DFT results

PBEsol run on CsPbI2Br (space group Cmc21) finished: compression modulus = 16 GPa
MACE-MPA-0 (machine-learned potential) run on Cu16Au3AgHf4 (space group P-43m) finished: compression modulus = 146 GPa
r2SCAN run on GaPd6Sr2 (space group C2/m) finished: compression modulus = 98 GPa
SevenNet-l3i5 (machine-learned potential) run on cubic potassium niobium oxide finished: compression modulus = 174 GPa [lab value: KNbO3 (orthorhombic, Amm2): bulk modulus 143 GPa (300 K, isothermal, Murnaghan fit to 12 GPa, high-pressure X-ray diffraction)]